First-principles data

Task: estimate the PBEsol on r2SCAN+rVV10 geometries result for a Pca2_1 Hf0.5Zr0.5O2 (100) slab in vacuum (6 cation layers) (polar axis c, Hf and Zr in alternate planes, 1×2 cell, bare, doped with 2 N for O and 1 O vacancy per 51 Å² cell, dopants in the second cation layer at the face with the lower vacuum level before doping) (remark: not checked against measurements).
Answer: dissolution energy of N from NH3 with formation of H2O 2.722 eV per N and change in vacuum level difference upon doping (initially higher-E_vac face minus initially lower-E_vac face) -0.17 eV

Q: What does r2SCAN+rVV10 give for a Pca2_1 ZrO2 (100) slab in vacuum (6 cation layers) (polar axis c, 1×2 cell, bare, doped with 2 N for O and 1 O vacancy per 51 Å² cell, dopants in the outermost cation layer) (remark: not checked against measurements; the doped film is only metastable)?
A: The dissolution energy of N from NH3 with formation of H2O is 3.001 eV per N and the vacuum-level offset of the doped film minus that of the undoped film (dopant-side face relative to the opposite face) is -0.58 eV.

Q: What does one-shot HSE06 on r2SCAN+rVV10 orbitals and geometries give for a Pca2_1 HfO2 (001) slab in vacuum (6 cation layers) (polar axis c, 1×2 cell, with 2 × (OH⁻ added on the positive face and H⁺ added on the negative face), doped with 1 N for O and 1 F for O per 52 Å² cell, dopants in the outermost cation layer at the polarization's negative face) (remark: not checked against measurements)?
A: The solution energy (taking up HF and NH3 and giving off H2O) is 0.027 eV per N.